DFT results

Within TASK, Mg$_4$GaNbO$_8$ [F$\bar{4}$3m] is found to have a directional harmonic mean hole mass ⟨1/m$_h$*⟩⁻¹ of 1.135 m0.
Within DFT (LDA), RbAgSnCl6 [P312] (remark: doubtful) is found to have a directional harmonic mean hole mass ⟨1/m$_h$*⟩⁻¹ of 4.402 m0.
ordered Ga$_{0.2}$Al$_{0.8}$N [I4/m] was studied in HLE17 (remark: doubtful), where its directional harmonic mean hole mass ⟨1/m$_h$*⟩⁻¹ equals 0.615 m0.
Within DFT-PBEsol, BaZrPb$_2$O$_6$ [P4mm] (remark: doubtful: two programs disagree under PBEsol) is found to have a directional harmonic mean hole mass ⟨1/m$_h$*⟩⁻¹ of 1.131 m0.
HfZr2SSe5 [Cm] was studied in SCAN, where its directional harmonic mean hole mass ⟨1/m$_h$*⟩⁻¹ equals 0.300 m0.
CuHg$_2$BS$_4$ [I$\bar{4}$] was studied in DFT-PBEsol (remark: doubtful: the gap is so narrow that the bands may be inverted), where its directional harmonic mean hole mass ⟨1/m$_h$*⟩⁻¹ equals 0.165 m0.
Within LDA+SOC, Fr$_2$CsH$_3$ [I4/mmm] is found to have a directional harmonic mean hole mass ⟨1/m$_h$*⟩⁻¹ of 0.447 m0, a G$_H$ of 8.11 GPa, a Young's modulus (Voigt–Reuss–Hill average) of 19.85 GPa, a single-crystal elastic constant C11 of 22.27 GPa and a single-crystal elastic constant C12 of 12.51 GPa.
Within TASK, BaMgPH [P6$_3$mc] is found to have a directional harmonic mean hole mass ⟨1/m$_h$*⟩⁻¹ of 0.707 m0.
Within AM05, Cs2Sb2STe3 [P1] is found to have a directional harmonic mean hole mass ⟨1/m$_h$*⟩⁻¹ of 1.539 m0.
Within vdW-DF2, ordered Al$_{0.5}$In$_{0.5}$GaS$_2$Se [P1] (remark: doubtful: the gap is so narrow that the bands may be inverted) is found to have a directional harmonic mean hole mass ⟨1/m$_h$*⟩⁻¹ of 1.107 m0.
Within GLLB-SC, XeBr$_2$ [I4/mmm] (remark: doubtful) is found to have a directional harmonic mean hole mass ⟨1/m$_h$*⟩⁻¹ of 6.009 m0.
Within DFT-PBEsol, In$_2$AlP$_2$Sb [Cm] (remark: doubtful) is found to have a directional harmonic mean hole mass ⟨1/m$_h$*⟩⁻¹ of 0.403 m0.
Sr$_2$SnO$_3$Se [Ama2] was studied in DFT-r2SCAN (remark: doubtful), where its directional harmonic mean hole mass ⟨1/m$_h$*⟩⁻¹ equals 1.135 m0.
Y$_3$ScS$_6$ [Cm] was studied in HSE06+D3(BJ), where its directional harmonic mean hole mass ⟨1/m$_h$*⟩⁻¹ equals 0.757 m0, its G$_H$ equals 23.31 GPa, its Young's modulus (Voigt–Reuss–Hill average) equals 59.67 GPa, its highest Gamma-point phonon wavenumber of the calculated cell equals 343.0 1/cm, its energy relative to the composition-weighted average of Sc$_2$S$_3$ and Y$_2$S$_3$ in their P$\bar{3}$m1 forms equals 13.55 meV/atom and its Poisson's ratio (Hill) equals 0.280.
Within HSE03+SOC, Li3SO4F [P-43m] is found to have a directional harmonic mean hole mass ⟨1/m$_h$*⟩⁻¹ of 5.563 m0 and a highest Gamma-point phonon wavenumber of the calculated cell of 1162 1/cm.
KNa$_2$Sc$_3$Se$_6$ [Cm] was studied in r2SCAN+D3(BJ), where its directional harmonic mean hole mass ⟨1/m$_h$*⟩⁻¹ equals 0.448 m0.
BaSbO3 [R-3] was studied in vdW-DF2 (remark: doubtful), where its directional harmonic mean hole mass ⟨1/m$_h$*⟩⁻¹ equals 0.720 m0.
K$_2$PbSeTe [P2$_1$/m] was studied in rev-vdW-DF2, where its directional harmonic mean hole mass ⟨1/m$_h$*⟩⁻¹ equals 0.666 m0.
Pt$_2$GeO$_6$ [C2/m] was studied in TM, where its directional harmonic mean hole mass ⟨1/m$_h$*⟩⁻¹ equals 2.173 m0.
Within DFT-r2SCAN, HgBe$_4$S$_5$ [I$\bar{4}$m2] (remark: doubtful) is found to have a directional harmonic mean hole mass ⟨1/m$_h$*⟩⁻¹ of 0.669 m0.
Within DFT (LDA), BiSbNb2O8 [I-4] is found to have a directional harmonic mean hole mass ⟨1/m$_h$*⟩⁻¹ of 1.776 m0.
Within DFT-r2SCAN, NaLaLiInCl$_6$ [R3] is found to have a directional harmonic mean hole mass ⟨1/m$_h$*⟩⁻¹ of 3.575 m0 and a highest Gamma-point phonon wavenumber of the calculated cell of 253.9 1/cm.
Within DFT (LDA), Na$_2$CdSnCl$_6$ [R3] is found to have a directional harmonic mean hole mass ⟨1/m$_h$*⟩⁻¹ of 1.584 m0.
Within DFT-r2SCAN, ordered SrS$_{0.25}$Se$_{0.75}$ [P4/mmm] is found to have a directional harmonic mean hole mass ⟨1/m$_h$*⟩⁻¹ of 0.496 m0.